Computed values

| formula | symmetry | method | result |
|---|---|---|---|
| Pb6Bi2Se2S7 | R-3m | r2SCAN+rVV10 | mean Bader atomic volume of lead 24.2 Å3; mean Bader atomic volume of bismuth 23.9 Å3; mean Bader atomic volume of selenium 33.7 Å3; mean Bader atomic volume of sulfur 27.7 Å3 |
| Ag2In2SnS6 (silver indium tin sulfide) | No. 12 | r2SCAN | mean Bader atomic volume of silver 19.8 Å3; mean Bader atomic volume of indium 15.2 Å3; mean Bader atomic volume of tin 14.5 Å3; mean Bader atomic volume of sulfur 25.9 Å3 |